PET-OMAD-S (machine-learned potential) run on Mg2Zn2CdSe4Te (No. 8), R3m ordered phase, 20% dissimilar pairs finished: energy per atom referenced to the Cm-ordered phase with 47% unlike pairs = 3.970 meV atom⁻¹